{"formula": "amorphous SiO2/HfO2 stack with an oxide layer whose cations are 75% barium and 25% titanium", "xc": "r2SCAN", "remark": "a learned potential made the glass", "threshold voltage shift [V]": -1.03, "thickness increase [Å]": 2.96, "ΔE per cation vs. crystalline oxide [eV]": -1.24}
{"formula": "amorphous SiO2/HfO2 with an oxide layer of 50% Al and 50% Dy", "xc": "r2SCAN", "remark": "a learned potential made the glass", "threshold voltage shift [V]": -0.203, "thickness increase [Å]": 2.23, "ΔE per cation vs. crystalline oxide [eV]": 0.156}
{"formula": "amorphous SiO2/HfO2 stack with an oxide layer whose cations are 50% barium and 50% holmium", "xc": "r2SCAN", "remark": "a learned potential made the glass", "threshold voltage shift [V]": -0.842, "thickness increase [Å]": 2.82, "ΔE per cation vs. crystalline oxide [eV]": -0.800}
{"formula": "amorphous SiO2/HfO2 stack with an oxide layer whose cations are 75% gadolinium and 25% scandium", "xc": "r2SCAN", "remark": "a learned potential made the glass", "threshold voltage shift [V]": -0.380, "thickness increase [Å]": 2.55, "ΔE per cation vs. crystalline oxide [eV]": -0.104}
{"formula": "amorphous SiO2/HfO2 stack with an oxide layer whose cations are 75% germanium and 25% scandium", "xc": "r2SCAN", "remark": "a learned potential made the glass", "threshold voltage shift [V]": -0.176, "thickness increase [Å]": 2.56, "ΔE per cation vs. crystalline oxide [eV]": 0.319}
{"formula": "amorphous SiO2/HfO2 with an oxide layer of 75% Te and 25% Dy", "xc": "r2SCAN", "remark": "a learned potential made the glass", "threshold voltage shift [V]": -0.775, "thickness increase [Å]": 3.40, "ΔE per cation vs. crystalline oxide [eV]": -0.252}
{"formula": "amorphous SiO2/HfO2 with an oxide layer of 75% Zr and 25% Sc", "xc": "r2SCAN", "remark": "a learned potential made the glass", "threshold voltage shift [V]": -0.095, "thickness increase [Å]": 2.51, "ΔE per cation vs. crystalline oxide [eV]": 0.353}
{"formula": "amorphous SiO2/HfO2 stack with an oxide layer whose cations are 75% cerium and 25% lutetium", "xc": "r2SCAN", "remark": "a learned potential made the glass", "threshold voltage shift [V]": -0.427, "thickness increase [Å]": 2.87, "ΔE per cation vs. crystalline oxide [eV]": 0.456}
{"formula": "amorphous SiO2/HfO2 stack with an oxide layer whose cations are 50% lithium and 50% titanium", "xc": "r2SCAN", "remark": "a learned potential made the glass", "threshold voltage shift [V]": -0.652, "thickness increase [Å]": 1.69, "ΔE per cation vs. crystalline oxide [eV]": -0.321}
{"formula": "amorphous SiO2/HfO2 stack with an oxide layer whose cations are 75% silver and 25% germanium", "xc": "r2SCAN", "remark": "a learned potential made the glass", "threshold voltage shift [V]": -0.781, "thickness increase [Å]": 2.10, "ΔE per cation vs. crystalline oxide [eV]": 0.024}
{"formula": "amorphous SiO2/HfO2 stack with an oxide layer whose cations are 75% europium and 25% tantalum", "xc": "r2SCAN", "remark": "a learned potential made the glass", "threshold voltage shift [V]": -0.436, "thickness increase [Å]": 2.86, "ΔE per cation vs. crystalline oxide [eV]": -0.102}
{"formula": "amorphous SiO2/HfO2 with an oxide layer of Bi", "xc": "r2SCAN", "remark": "a learned potential made the glass", "threshold voltage shift [V]": -0.673, "thickness increase [Å]": 3.15, "ΔE per cation vs. crystalline oxide [eV]": -0.387}
{"formula": "amorphous SiO2/HfO2 with an oxide layer of 50% Nb and 50% Ti", "xc": "r2SCAN", "remark": "a learned potential made the glass", "threshold voltage shift [V]": -0.101, "thickness increase [Å]": 2.90, "ΔE per cation vs. crystalline oxide [eV]": 0.075}
{"formula": "amorphous SiO2/HfO2 stack with an oxide layer whose cations are 75% zirconium and 25% strontium", "xc": "r2SCAN", "remark": "a learned potential made the glass", "threshold voltage shift [V]": -0.429, "thickness increase [Å]": 2.62, "ΔE per cation vs. crystalline oxide [eV]": -0.034}
{"formula": "a-SiO2/a-HfO2 interface with NaO_x interlayer", "xc": "r2SCAN", "remark": "a learned potential made the glass", "threshold voltage shift [V]": -1.59, "thickness increase [Å]": 1.55, "ΔE per cation vs. crystalline oxide [eV]": -1.29}
{"formula": "amorphous SiO2/HfO2 with an oxide layer of 50% Sc and 50% Sr", "xc": "r2SCAN", "remark": "a learned potential made the glass", "threshold voltage shift [V]": -0.715, "thickness increase [Å]": 2.29, "ΔE per cation vs. crystalline oxide [eV]": -0.525}